Simulation summary

Within DFT-r2SCAN, Be₃MoN₄ in #31 is found to have a formation energy from the elements of -0.91 eV per atom.
Within Meep, on r2SCAN with the gap of HSE06, MgAs₂Br₂ in #166 is found to have a wire-grid polarisation extinction ratio for 193 nm light of 25.8 dB and a WGP transmittance at 193 nm of 29 %.
AlMo(BO₃)₂ in #148 was studied in r2SCAN+U, where its incompressibility equals 210 GPa.
Within DFT-HSE06, Ca₂Mg₂(CN₂)N₂ in #194 is found to have a formation energy from the elements of -0.84 eV per atom.
the (202̄1) ScMoN₂ surface in #194 was studied in DFT-r2SCAN, where its specific surface energy equals 1.24 J/m2.
Within DFT-PBEsol, BaHgS₂ in #140 is found to have a ρ of 6.90 g/cm3 and a formation energy ΔEcp relative to the most competing phases of 84 meV/atom. As measured, BaHgS2 (Pmc21) has a density of 5.92 g/cm³ (measured density).
Mn₄GeSi₃ in #4 was studied in DFT-r2SCAN, where its maximum atomic magnetic moment μ_max equals 2.35 μ_B, its magnetization equals 0.98 T, its Fermi-level spin polarization magnitude equals 51 % and its energetic preference for ferromagnetism over the lowest-lying alternative ordering equals 50 meV per magnetic atom.
Tl4CdZn5Te8 in C2 was studied in DFT-r2SCAN, where its magnetic moment per atom equals 0.00 Bohr magnetons per atom.
KTlIn₂Se₄ in #97 (temperature: 600, bands: hse06, carriers: electrons, doping: 19) was studied in AMSET without the carriers' screening of phonons (r2SCAN's bands fitted to HSE06's, with spin-orbit coupling), where its μe (AMSET, 600 K) equals 11 cm2/V·s, its electron drift mobility along the second-best axis at T = 600 K from AMSET equals 8 cm2/V·s, its POP share of the total electron scattering rate at 600 K (pure crystal) equals 97 %, its inverse electron lifetime due to polar phonons in the impurity-free crystal at 600 K equals 347.1 per ps, its AMSET-calculated mobility at 600 K for an electron concentration of 10¹⁹ cm⁻³ equals 10 cm2/V·s and its AMSET n-type conductivity at 600 K for n = 10¹⁹ cm⁻³ equals 16 S/cm.
AlSb was studied in r2SCAN+rVV10, where its κL along a at room temperature (BTE, r2SCAN) equals 56.39 W/(m K), its BTE-calculated b-direction phonon thermal conductivity κph at room temperature in r2SCAN equals 56.39 W/(m K), its lattice thermal conductivity along [001] at room temperature obtained by solving the BTE with r2SCAN force constants equals 56.39 W/(m K), its phonon MFP at 50% of cumulative κL at room temperature from the Boltzmann transport equation with r2SCAN equals 326.6 nm, its average LTC at room temperature excluding isotope scattering, from r2SCAN Boltzmann transport calculations equals 58.80 W/(m K) and its four-phonon contribution to the total scattering rate of heat-carrying phonons at room temperature (BTE, r2SCAN) equals 21.0 %. When AlSb (F-43m) is measured, the thermal conductivity is 0.57 W/(cm K) (cubic, 300 K) and the thermal conductivity is 0.6 W/(cm K) (298 K, lattice part).
Within DFT-r2SCAN, the (101̄1) hexagonal antiperovskite Ba₃BiN surface (remark: may be polar) is found to have a specific surface energy of 0.51 J/m2.
ThCoGe₃ in #107 was studied in DFT-r2SCAN, where its r2SCAN resistivity of a square wire of width 8 nm at room temperature equals 32.1 μΩ cm.
Within PBE0, calcium-ferrite-type CaGa2O4 in Pnma is found to have a computed lowest direct bandgap of 5.91 eV, a computed E_gap with SO coupling of 5.82 eV, a ρ of 5.63 g/cm3 and a formation energy ΔEcp relative to the most competing phases of 42 meV/atom.
Within DFT-PBEsol, PaSn₄ in #87 is found to have an incompressibility of 79 GPa.
La₃As₂Se in #71 was studied in r2SCAN+rVV10, where its magnetic moment per atom equals 0.00 Bohr magnetons per atom.
Within r2SCAN+rVV10, CsBaP in #60 is found to have a magnetic moment per atom of 0.00 Bohr magnetons per atom.